Simulation summary

Q: What does transition-state theory on RPBE with PBEsol's prefactor give for a lone C ad-atom on Rh(111) (remark: the same calculation in r2SCAN+rVV10 missed its lab check on barriers)?
A: The adatom hop rate per path along the easy diffusion direction at 25 °C is 55 s⁻¹, the adatom hop rate per path along the easy diffusion direction at 100 °C is 10000 s⁻¹, the adatom hop rate per path along the easy diffusion direction at 250 °C is 4e+06 s⁻¹ and the adatom hop rate per path along the easy diffusion direction at 400 °C is 1.1e+08 s⁻¹.

Q: What does transition-state theory on r2SCAN+rVV10 give for a single Ag adatom on Cu(110) under 3% of biaxial compression (remark: not checked against measurements)?
A: The adatom hop rate per path along the easy diffusion direction at 25 °C is 3.2e+07 s⁻¹, the adatom hop rate per path along the easy diffusion direction at 100 °C is 2.9e+08 s⁻¹, the adatom hop rate per path along the easy diffusion direction at 250 °C is 3.5e+09 s⁻¹ and the adatom hop rate per path along the easy diffusion direction at 400 °C is 1.4e+10 s⁻¹.

Task: estimate the transition-state theory on r2SCAN+rVV10 result for a single Co adatom on Ta(110) with Sb in a quarter of its top layer (remark: not checked against measurements; the adatom is metastable, as it's lower once it enters or rearranges the surface; the adatom is partly embedded, or the surface buckles under it; functionals disagree on its spin; the added element's arrangement is assumed).
Answer: adatom hop rate per path along the easy diffusion direction at 25 °C 0.22 s⁻¹, adatom hop rate per path along the easy diffusion direction at 100 °C 100 s⁻¹, adatom hop rate per path along the easy diffusion direction at 250 °C 120000 s⁻¹ and adatom hop rate per path along the easy diffusion direction at 400 °C 5.8e+06 s⁻¹

Task: estimate the transition-state theory on RPBE with r2SCAN+rVV10's prefactor result for a lone Zr ad-atom on Pt(100) (remark: the same calculation in r2SCAN+rVV10 missed its lab check on barriers).
Answer: adatom hop rate per path along the easy diffusion direction at 25 °C 3.9e-11 s⁻¹, adatom hop rate per path along the easy diffusion direction at 100 °C 1.6e-06 s⁻¹, adatom hop rate per path along the easy diffusion direction at 250 °C 0.27 s⁻¹ and adatom hop rate per path along the easy diffusion direction at 400 °C 220 s⁻¹